First-principles data

| Formula | Case | Method | Remark | Result |
|---|---|---|---|---|
| gaseous ZrCp2Cl2 | name: dichlorobis(cyclopentadienyl)zirconium | binary-encounter-Bethe (BEB) theory on G0W0 levels//ωB97X-D3(BJ) | not checked against measurements | Maxwell-averaged electron ionisation rate coefficient ⟨σv⟩ at Te = 2 eV 1.2e-15 m³/s; Maxwell-averaged electron ionisation rate coefficient ⟨σv⟩ at Te = 3 eV 9.1e-15 m³/s; Maxwell-averaged electron ionisation rate coefficient ⟨σv⟩ at Te = 5 eV 5.5e-14 m³/s; Maxwell-averaged electron ionisation rate coefficient ⟨σv⟩ at Te = 10 eV 2.6e-13 m³/s |
| gaseous MnO(OH)2 | name: dihydroxooxomanganese | binary-encounter-Bethe (BEB) theory on G0W0 levels//ωB97X-D3(BJ) | not checked against measurements | Maxwell-averaged electron ionisation rate coefficient ⟨σv⟩ at Te = 2 eV 1.1e-16 m³/s; Maxwell-averaged electron ionisation rate coefficient ⟨σv⟩ at Te = 3 eV 1.2e-15 m³/s; Maxwell-averaged electron ionisation rate coefficient ⟨σv⟩ at Te = 5 eV 8.9e-15 m³/s; Maxwell-averaged electron ionisation rate coefficient ⟨σv⟩ at Te = 10 eV 5.2e-14 m³/s |
| gaseous CoCp(CO) | name: carbonyl(cyclopentadienyl)cobalt | binary-encounter-Bethe (BEB) theory on Hartree-Fock orbitals with an ωB97M-V threshold | not checked against measurements | Maxwell-averaged electron ionisation rate coefficient ⟨σv⟩ at Te = 2 eV 7.2e-16 m³/s; Maxwell-averaged electron ionisation rate coefficient ⟨σv⟩ at Te = 3 eV 4.3e-15 m³/s |
| gaseous GaOF | name: fluorooxogallium | binary-encounter-Bethe (BEB) theory on G0W0 levels//ωB97X-D3(BJ) | not checked against measurements | Maxwell-averaged electron ionisation rate coefficient ⟨σv⟩ at Te = 2 eV 9.8e-17 m³/s; Maxwell-averaged electron ionisation rate coefficient ⟨σv⟩ at Te = 3 eV 8.9e-16 m³/s; Maxwell-averaged electron ionisation rate coefficient ⟨σv⟩ at Te = 5 eV 6.2e-15 m³/s; Maxwell-averaged electron ionisation rate coefficient ⟨σv⟩ at Te = 10 eV 3.4e-14 m³/s |
| gaseous CH2FCHF2 | name: 1,1,2-trifluoroethane | binary-encounter-Bethe (BEB) theory on G0W0 levels//ωB97X-D3(BJ) | not checked against measurements | Maxwell-averaged electron ionisation rate coefficient ⟨σv⟩ at Te = 2 eV 2.6e-17 m³/s; Maxwell-averaged electron ionisation rate coefficient ⟨σv⟩ at Te = 3 eV 4e-16 m³/s; Maxwell-averaged electron ionisation rate coefficient ⟨σv⟩ at Te = 5 eV 4.3e-15 m³/s; Maxwell-averaged electron ionisation rate coefficient ⟨σv⟩ at Te = 10 eV 3.4e-14 m³/s |
| gaseous Ni(EtCp)2 | name: bis(ethylcyclopentadienyl)nickel | binary-encounter-Bethe (BEB) theory on G0W0 levels//ωB97X-D3(BJ) | not checked against measurements | Maxwell-averaged electron ionisation rate coefficient ⟨σv⟩ at Te = 2 eV 1.8e-15 m³/s; Maxwell-averaged electron ionisation rate coefficient ⟨σv⟩ at Te = 3 eV 1.1e-14 m³/s; Maxwell-averaged electron ionisation rate coefficient ⟨σv⟩ at Te = 5 eV 5.9e-14 m³/s; Maxwell-averaged electron ionisation rate coefficient ⟨σv⟩ at Te = 10 eV 2.8e-13 m³/s |